Calculations on SrSbAsO6 (P312) (+1.5% shear strain between [1-100] and [0001]) with DFT-r2SCAN yield a median optical excitation energy of 10.65 eV, a strain energy of 0.444 meV atom⁻¹ and a shearing stress (τ) of 0.689 GPa.